First-principles data

Task: estimate the r²SCAN on r²SCAN+rVV10 geometries result for a Se atom (in HSe; bonded to H, and to Si of the surface) of reacted H2Se (split into HSe (on Si) and H (on Si)) on pristine p(2×2)-reconstructed Si(100) with buckled dimers (adsorbed at an areal density of 0.85/nm²) (remark: other products may be lower).
Answer: ground-state q_Bader(Se) -0.49 e, q_Bader(Se) with the core hole (hole charge included) -0.18 e and increase in the adsorbate's Bader electron population with the core hole (an overestimate of the charge transfer) 0.40

Task: estimate the r2SCAN result for O on Se's site in 2H-WSe2 [P63/mmc] (2H polytype, at the measured lattice, charge 0, atom: Se with 3 W at 2.52 to 2.53 Å, 4.2 Å from the defect).
Answer: Se Bader charge q (ground state) -0.55 e and Δq_Bader(Se) relative to the pristine bulk 0.00 e